DFT results

| Crystal | Space group | System | Functional | Result |
|---|---|---|---|---|
| tetragonal Pd5Ti3 | P4/mmm | substitutional As on the Ti site (next to 10 Pd and 4 Ti), doped with 16.7% arsenic | DFT (r2SCAN) | density of states within about 0.4 eV of the Fermi energy 0.705 states/eV per atom |
| orthorhombic Al4InSb5 | Imm2 | - | DFT (PBEsol) | theoretical E_gap 1.00 eV |
| monoclinic Bi2Sr2O2S3 | C2/m | substitutional Se on the O site, 1 in every 6 substituted | hybrid DFT (HSE06) | a 13.22 Å; lattice constant b 3.987 Å; cell length c 10.48 Å; ⟨d_NN⟩ at the dopant site 2.577 Å; relative change in volume per atom 7.976 % |
| monoclinic GaCaLiN2 | P21/c | (010)-oriented surface, d_slab = 3.4 Å | DFT (r2SCAN) | electron affinity χ 2.47 eV |
| rhombohedral AlZn2Au4Mg | R-3m | - | DFT (r2SCAN) | volume per atom 16.1 Å3/atom |
| cubic strontium hexafluorogermanate | Fm-3m | (110)-oriented surface, d_slab = 11.9 Å | hybrid DFT (HSE06) | average distance from each atom to its closest neighbor 1.866 Å; geometric slab thickness excluding atomic radii 11.50 Å; minimum nearest-neighbour distance 1.731 Å |
| tetragonal PtZr2Mg | P4mm | (110)-oriented surface, d_slab = 9.4 Å | DFT (PBEsol) | vacuum work function 3.89 eV |
| tetragonal Au12Pd3V | P4/mmm | neutral native vanadium interstitial, 32-atom host supercell | DFT (PBEsol) | spin polarisation in the vicinity of the Fermi level 14.19 %; net spin magnetisation per cell 2.991 Bohr magnetons; maximum atom-resolved spin moment 2.425 Bohr magnetons |